{"formula": "ZrPdSn", "sg": "P6₃/mmc, no. 194", "xc": "r2SCAN", "formation energy [eV atom⁻¹]": -0.71}
{"formula": "ZnBi2F12", "sg": "P-1", "case": "sheet, 1 layer", "xc": "LDA", "VBM depth below vacuum [eV]": 10.87}
{"formula": "CaPdPtGe2", "sg": "P4/nmm", "case": "(100) surface, 8.6 Å film", "xc": "LDA", "near-Fermi-level density of states (DOS, window half-width ≈ 0.2 eV) [states/eV per atom]": 0.547}
{"formula": "HfV₂O₆", "sg": "C2/m, no. 12", "case": "(110) facet, 12.9 Å thick layer", "xc": "HSE06", "VBM depth below vacuum [eV]": 6.70}